First-principles data

HSE06 gives an ordered InGa0.5Al0.5Se3(001) slab (C2/c) (film 10.5 angstroms in thickness) an ionization potential of 6.54 eV. LDA (VWN) gives the (110) surface of TaMo2 (P4/mmm) (9.0 Å film) (remark: doubtful: it includes the strain energy of another functional's geometry) a surface energy of 3.18 J/m². MACE-MPA-0 (machine-learned potential) predicts that BaBr3Rb (Pmmn) (remark: without LO-TO splitting) has a highest zone-center phonon frequency of 126 cm⁻¹. PBEsol gives In3GaAl2As5P (Cm) a mean electron effective mass of 0.04 electron masses. PBEsol predicts that a neutral Cl vacancy defect (1-fold site) in Cl2Li (P-1) (cell size N_atoms = 24) has a net spin moment of the cell of 1 μB and a largest spin moment on one atom of 0.502 μB. PET-OMat-S (machine-learned potential) predicts that Re substituting for Si in stishovite (SiO2) (P42/mnm) (1 in 16) has a substitution energy of 6.01 eV. PET-MAD-S 1.6 (machine-learned potential) predicts that ordered AgAlS1.5Te0.5 (C2) has a shear modulus (Hill average) of 17.37 GPa, a Young's modulus (Hill average) of 47.20 GPa, a highest zone-centre vibration of the computed cell of 421.7 cm⁻¹, a Poisson's ratio (Hill average) of 0.359, a longitudinal speed of sound in a polycrystal of 4.239 km/s and a transverse speed of sound in a polycrystal of 1.989 km/s. r²SCAN predicts that Nb substituting for Hf in SrPbHf2O6 (Amm2) (1 in 6) has a net spin moment of the cell of 1 μB and a largest spin moment on one atom of 0.461 μB. HSE06 gives a CaCs2I4(100) slab (I4/mmm) (film 12.1 angstroms in thickness) an electron affinity of 1.55 eV. r2SCAN+rVV10 gives Pb at the Ti position in NiAs-type titanium monoselenide (P63/mmc) (1 in every 18 substituted) a substitution energy of 3.87 eV. r²SCAN predicts that ordered Cd0.5Hg0.5S (P-4m2) has a formation energy of -0.52 eV per atom. r2SCAN+D3(BJ) predicts that a freestanding sheet of At2CLu2 (P-3m1) (N = 2 layers) has an ionization potential of 4.37 eV. r²SCAN predicts that As at the Sb position (site 3 of 3) in ordered In0.6Ga0.4Sb (F222) (1 in every 15 substituted) has a substitution energy of -0.28 eV. HSE06 predicts that the (11-20) surface of NaICl2 (P63/mmc) (10.9 Å film) has a calculated band gap of 2.76 eV. PBEsol gives a CaTl3(111) slab (Pm-3m) (film 22.0 angstroms in thickness) a density of states within about 0.2 eV of the Fermi level of 0.581 states/eV per atom. PBEsol+DMFT gives a neutral Ag vacancy defect (next to 11 Ag and 1 Cr) in Ag8Cr (I4/mmm) (cell size N_atoms = 27) a largest lasting moment of a d shell in the paramagnet of 4.656 μB and a largest instantaneous moment of a d shell of 4.695 μB. LDA gives an AsScTeY(11-20) slab (R3m) (film 6.0 angstroms in thickness) a work function of 3.84 eV. r²SCAN gives a wurtzite-stannite Ag2S4SiZn(110) slab (film 10.0 angstroms in thickness) an ionization potential of 5.79 eV. HSE06 gives Cd substituting for Ga (site 4 of 5) in Ga5AlNP5 (Pm) (1 in 10) a calculated gap between filled and empty levels of 0.000 eV. vdW-DF2 gives Ba2F2Na2SSe (Imma) a mean electron effective mass of 0.34 electron masses. GW (G0W0@r2SCAN) gives GaAlPAs (P3m1) a calculated smallest direct gap of 2.172 eV. WC gives a barium orthogermanate(001) slab (I4/mmm) (film 12.9 angstroms in thickness) an ionization potential of 2.61 eV. PBEsol gives a MnSb2Zr5(100) slab (I4/mcm) (film 11.0 angstroms in thickness) a mean distance to the nearest neighbour of 2.712 Å, a distance between the film's outermost nuclei of 9.271 Å and a shortest distance between two atoms of 2.464 Å. HSE06 gives Zr at the Ti position (14-fold site) in CGa2Ti6 (P-62m) (1 in every 18 substituted) a density of states within about 0.4 eV of the Fermi level of 0.467 states/eV per atom.